1. 4H-SiC (No. 186), substitutional Ca on the Si site, lattice site of multiplicity 2 and Wyckoff letter a, bonded to 4 C, bond lengths averaging 1.88 Å: r2SCAN Ca–C nearest-neighbour bond length for charge +1 2.25 Å, Ca off-site displacement, q = +1 0.11 Å, Ca–C nearest-neighbour bond length for charge 0 2.23 Å, Ca off-site displacement, q = 0 0.20 Å, Ca–C nearest-neighbour bond length for charge -1 2.23 Å, Ca off-site displacement, q = -1 0.17 Å